{"formula": "orthorhombic O7 Ru1 Y3", "sg": "C2221", "case": "lutetium dopant on an yttrium site (Lu_{Y}) (6-fold site), 1 out of 12", "xc": "hybrid DFT (HSE06)", "remark": "not the ground state", "computed widest gap in the density of states around EF [eV]": 2.118, "computed gap between the highest occupied and lowest unoccupied levels [eV]": 2.118, "net spin magnetisation per cell [μ_B]": 12, "highest spin moment of any atom [μ_B]": 1.860}